{"formula": "CrO(PO4)", "sg": "Pnma", "xc": "PBEsol with spin-orbit coupling in second variation", "remark": "hardly tested for such a crystal", "PBEsol m_orb at the site with the largest local moment [Bohr magnetons]": -0.014}